Calculated properties

Crystal & Symmetry & Functional & ΔHf [eV atom⁻¹] \\
\hline
Na2TiGeO5 & P4/nmm & r2SCAN & -2.44 \\
Be11CP6 & #146 & r2SCAN & -0.27 \\
V2SiO5 & #70 & r2SCAN+U & -2.75 \\
H2SeO2Cl2 & P1 & r2SCAN+D4 & -0.76 \\
BOBr & I4/m & r2SCAN & -1.62 \\
CeNbCo7 & #166 & PBE & -0.12 \\
BaSc2O4 & C2/c & r2SCAN & -3.60 \\
Cs4LaTaP4 & #23 & r2SCAN & -0.80 \\